Ni5Cu7 (P3m1), substitutional manganese impurity at the copper site (site 6 of 7), with 14.3% manganese
functional: DFT-r2SCAN
remark: doubtful
spin polarization near the Fermi level: -53.40 %

full-Heusler Co2FeSi, substitutional magnesium impurity at the silicon site, 1-in-8 replacement
functional: DFT-r2SCAN
remark: doubtful
spin polarization near the Fermi level: 35.08 %

Ni4Cu3Zn(100) surface (I4/mmm), d_slab = 4.0 Å
functional: r²SCAN+rVV10
spin polarization near the Fermi level: -59.77 %
largest on-site spin moment: 0.575 μ_B

CaCu2O3 (Pmmn), substitutional nickel impurity at the calcium site, 1-in-8 replacement
functional: DFT-r2SCAN
remark: doubtful
spin polarization near the Fermi level: 6.67 %
M_tot per cell: 3.541 μ_B

Ta3Ru4Al (R-3m), substitutional manganese impurity at the tantalum site (8-fold site), 1-in-12 replacement
functional: HISS
remark: doubtful
spin polarization near the Fermi level: 11.33 %
M_tot per cell: 4.263 μ_B

GeCu2O4 (Fddd), substitutional lithium impurity at the germanium site, 1-in-4 replacement
functional: DFT-PBEsol
remark: not the ground state
spin polarization near the Fermi level: 6.53 %
largest on-site spin moment: 0.311 μ_B

Heusler MnCo2Si (Fm-3m)
functional: DFT-PBEsol
remark: doubtful: the average over energy may be far from the value at the Fermi level itself, and can even change the other way
spin polarization near the Fermi level: 61.60 %

Zr2V2CuAg3Ga8 (Fmm2)
functional: r²SCAN+D3(BJ)-ATM
spin polarization near the Fermi level: 9.33 %
largest on-site spin moment: 1.894 μ_B

EuCuSb (P63/mmc), substitutional lead impurity at the antimony site, 1-in-8 replacement
functional: DFT-HSE06
spin polarization near the Fermi level: 12.46 %
M_tot per cell: 55.99 μ_B
largest on-site spin moment: 6.986 μ_B

Mn2Pt5Zn(100) surface (Pbam), d_slab = 5.4 Å
functional: DFT-HSE06
spin polarization near the Fermi level: 4.50 %
largest on-site spin moment: 4.462 μ_B

SrPuO4 (R-3m), substitutional nitrogen impurity at the oxygen site (4-fold site), 1-in-16 replacement
functional: DFT-r2SCAN
remark: doubtful
spin polarization near the Fermi level: 98.74 %

Pt7Cu (Fm-3m), substitutional iron impurity at the copper site, 1-in-4 replacement
functional: DFT-r2SCAN
spin polarization near the Fermi level: -5.88 %
largest on-site spin moment: 3.664 μ_B

VRh (P4/mmm), Ru substituting for V, 1 in 16
functional: TM
spin polarization near the Fermi level: 1.69 %
M_tot per cell: 1.003 μ_B
largest on-site spin moment: 0.601 μ_B

La2FeZnC (P4/mmm), substitutional nickel impurity at the zinc site, 1-in-6 replacement
functional: DFT-HSE06
spin polarization near the Fermi level: 11.07 %
largest on-site spin moment: 2.750 μ_B

VGa3(100) surface (I4/mmm), d_slab = 3.7 Å
functional: DFT-r2SCAN
remark: doubtful
spin polarization near the Fermi level: -2.43 %

CoGaGe (P4/nmm), (001) surface, 10.9 Å film
functional: DFT-PBEsol
remark: doubtful
spin polarization near the Fermi level: 31.27 %

L10 VIr (P4/mmm), Pd substituting for V, 1 in 16
functional: MS1
spin polarization near the Fermi level: 1.16 %
M_tot per cell: 2.384 μ_B
largest on-site spin moment: 0.943 μ_B

Sc2Co3Si(10-10) surface (P63/mmc), d_slab = 4.3 Å
functional: HISS
remark: doubtful
spin polarization near the Fermi level: 26.73 %

Sr3Co2O4Cl2(101) surface (I4/mmm), d_slab = 11.4 Å
functional: DFT (LDA)
spin polarization near the Fermi level: -81.47 %
largest on-site spin moment: 2.238 μ_B

Fe3Pt4Ni2(100) surface (C2/m), d_slab = 7.8 Å
functional: AM05
remark: doubtful
spin polarization near the Fermi level: -54.16 %

MnCr2TeO8 (Cmmm), neutral chromium vacancy, periodic cell with 24 atoms
functional: DFT-r2SCAN
remark: not the ground state; doubtful: the average over energy may be far from the value at the Fermi level itself, and can even change the other way
spin polarization near the Fermi level: 95.95 %

Sc5MnCu4(110) surface (P4/mmm), d_slab = 6.7 Å
functional: DFT-PBEsol
remark: doubtful
spin polarization near the Fermi level: -12.97 %

Ti3Ru (Fm-3m), W substituting for Ti (next to 4 Ru and 4 Ti), 1 in 24
functional: DFT-PBEsol
spin polarization near the Fermi level: -0.16 %

CoCu2Al(010) surface (C2/m), d_slab = 4.0 Å
functional: DFT-r2SCAN
spin polarization near the Fermi level: -2.14 %
largest on-site spin moment: 1.765 μ_B

CoCu6Al(11-20) surface (R-3m), d_slab = 10.1 Å
functional: DFT-r2SCAN
remark: doubtful
spin polarization near the Fermi level: -14.55 %

RhCo, (110) film, about 9 Å thick ({100} on the underlying cubic axes), with Ni for the outermost Co
functional: HISS
spin polarization near the Fermi level: -50.45 %
largest on-site spin moment: 2.241 μ_B

Np2Pd2In (P4/mbm), (100) surface, 3.8 Å film
functional: DFT-HSE06
remark: not the ground state
spin polarization near the Fermi level: 48.11 %
largest on-site spin moment: 3.788 μ_B

CoNi2Cu2Al5(110) surface (P4mm), d_slab = 6.1 Å
functional: DFT-HSE06
spin polarization near the Fermi level: 16.36 %
largest on-site spin moment: 1.661 μ_B

Zr2MnRh(110) surface (P4/mmm), d_slab = 6.8 Å
functional: DFT-r2SCAN
spin polarization near the Fermi level: -38.62 %
largest on-site spin moment: 3.547 μ_B

RuRh8, (100) film, about 8 Å thick ({110} on the underlying cubic axes), with Co for the outermost Rh
functional: DFT-r2SCAN
spin polarization near the Fermi level: -16.17 %
largest on-site spin moment: 2.204 μ_B

ErS (Fm-3m), (001) surface, 10.9 Å film
functional: DFT-PBEsol
remark: not the ground state
spin polarization near the Fermi level: -94.58 %
largest on-site spin moment: 2.375 μ_B

Ba3Fe2O8 (R-3m)
functional: WC
spin polarization near the Fermi level: 58.91 %
largest on-site spin moment: 2.215 μ_B